formula & space group & case & theory & remark & result \\
\hline
InAl3As4 & Cm & +2% uniaxial strain along [001] & PBEsol & - & strain energy 2.769 meV per atom; tension-positive uniaxial stress 1.894 GPa \\
Ge₂CO₂ & - & 2D sheet, ε_biax = +1.5% in plane & PET-MAD-S 1.6 (machine-learned potential) & - & strain energy 4.621 meV per atom; mean normal membrane stress (tension positive) 2.463 N/m \\
ThHg₂ & #194 & (101̄0) plane strained biaxially by -3.6% & MACE-MPA-0 (machine-learned potential) & - & strain energy 24.22 meV per atom; avg. in-plane stress (+ = tension) -4.232 GPa \\
Sn₃S₄Se₂ & - & 2D sheet, uniaxial strain of +0.75% in the sheet plane, transverse to the shortest primitive vector & PET-OMat-S (machine-learned potential) & - & strain energy 0.407 meV per atom; uniaxial stress (tension positive) 0.428 N/m \\
Cu₃CoNi₂P₃ & #38 & (010) plane strained biaxially by -1.5% & PET-MAD-S 1.6 (machine-learned potential) & - & strain energy 3.552 meV per atom; avg. in-plane stress (+ = tension) -3.402 GPa \\
La3YO6 & Pm & -0.5% biaxial strain in the (001) plane & BLYP & - & strain energy 0.211 meV per atom; avg. in-plane stress (+ = tension) -0.417 GPa \\
VNbO₄ & #65 & biaxially strained by +1.6% in the (001) plane, cell otherwise fixed & PET-OMat-S (machine-learned potential) & - & strain energy 6.957 meV per atom; avg. in-plane stress (+ = tension) 5.726 GPa \\
LaNiSnH₂ & #194 & uniaxially strained by +3% along [0001], zero transverse strain & PET-OMat-S (machine-learned potential) & - & strain energy 3.106 meV per atom; tension-positive uniaxial stress 2.041 GPa \\
Pb2LaNbO6 & Pmm2 & -3% uniaxial strain along [001], other dimensions held & PBEsol & - & strain energy 3.050 meV per atom; tension-positive uniaxial stress -1.570 GPa \\
monoclinic ZrO2 & P21/c & -1.5% biaxial strain in the (001) plane & rigid-ion Morse (force field) & - & strain energy 9.009 meV per atom; avg. in-plane stress (+ = tension) -7.910 GPa \\
CaB6 & Pm-3m & +2.4% biaxial strain in the (110) plane, other dimensions held & PBE & - & strain energy 11.77 meV per atom; avg. in-plane stress (+ = tension) 7.628 GPa \\
ReMn₅Pt₂ & #123 & (001) plane strained biaxially by +1.5% & SevenNet-l3i5 (machine-learned potential) & doubtful: it relaxed to a cell whose proportions differ from the given one's by over 8% & strain energy 0.373 meV per atom; avg. in-plane stress (+ = tension) 0.192 GPa \\
rhombohedral elemental antimony & #166 & uniaxially strained by +1% along [112̄0], zero transverse strain & MS2 & - & strain energy 0.908 meV per atom; tension-positive uniaxial stress 0.971 GPa \\
CoB (cobalt monoboride) & #62 & uniaxial strain ε = +2.4% along [010] & PET-OMat-S (machine-learned potential) & - & strain energy 5.034 meV per atom; tension-positive uniaxial stress 8.405 GPa \\
Ba₃Ru₂O₇ & #139 & uniaxially strained by +2% along [001], zero transverse strain & MACE-MPA-0 (machine-learned potential) & - & strain energy 3.128 meV per atom; tension-positive uniaxial stress 3.142 GPa \\
HfZr₂S₃Se₃ & #156 & uniaxial strain ε = -1.5% along [112̄0] & r2SCAN+D3(BJ) & - & strain energy 2.260 meV per atom; tension-positive uniaxial stress -1.973 GPa \\
ordered W₀.₅Mo₀.₅S₂ & #164 & (0001) plane strained biaxially by +0.5% & SevenNet-0+D3(BJ) (machine-learned potential) & - & strain energy 0.804 meV per atom; avg. in-plane stress (+ = tension) 1.467 GPa \\
Li₂TaNbO₆ & #5 & uniaxially strained by +3% along [001], zero transverse strain & PET-MAD-S 1.6 (machine-learned potential) & - & strain energy 3.526 meV per atom; tension-positive uniaxial stress 3.016 GPa \\
AgIn & #187 & (112̄0) plane strained biaxially by +1% & PBEsol & doubtful & strain energy 0.702 meV per atom \\
NbTiO₄ & #123 & uniaxial strain ε = +0.8% along [001] & MACE-MPA-0 (machine-learned potential) & - & strain energy 0.936 meV per atom; tension-positive uniaxial stress 3.676 GPa \\
ordered Cd₀.₅Zn₀.₅Se & #156 & uniaxial strain ε = +1% along [0001] & Stillinger-Weber (force field) & - & strain energy 0.623 meV per atom; tension-positive uniaxial stress 0.810 GPa \\
ZrNb₇N₈ & #12 & (010) plane strained biaxially by +1% & PET-OMAD-S (machine-learned potential) & - & strain energy 3.171 meV per atom; avg. in-plane stress (+ = tension) 4.464 GPa \\
hexagonal indium zinc sulfide & #186 & uniaxial strain ε = -1% along [11̄00] & optB88-vdW & - & strain energy 0.472 meV per atom; tension-positive uniaxial stress -0.648 GPa \\
Cd₄MnS₅ & #160 & (0001) plane strained biaxially by -2% & PET-OMat-S (machine-learned potential) & - & strain energy 6.019 meV per atom; avg. in-plane stress (+ = tension) -1.916 GPa \\